With DFT (PBEsol), we obtain for Mn3PdPt2Ni6 [C2/m] a volume of 12.1 Å3/atom.
With DFT (PBEsol), we obtain for orthorhombic ordered In0.25Ga0.75P0.75As0.25 [Amm2, orthorhombic] (remark: without LO-TO splitting) a highest-frequency Γ mode without LO–TO splitting of 356 1/cm.
With DFT (PBEsol), we obtain for rhombohedral LaGaO3 (uniaxial strain ∥ [0001]: -3%, transverse dimensions constant) a strain energy of 11.35 meV atom⁻¹ and a longitudinal stress in uniaxial tension (+) or compression (−) of -10.27 GPa.
Calculations on tetragonal MnFe2Ru [I4/mmm, tetragonal] with MACE-MPA-0 (machine-learned potential) yield a C44 of 130.1 GPa, a polycrystalline Poisson's ratio ν (Hill average) of 0.220, a longitudinal acoustic velocity (polycrystalline average) of 5.473 km/s, an isotropic aggregate VS of 3.280 km/s and an elastic-constant Debye temperature TD of 473.8 K.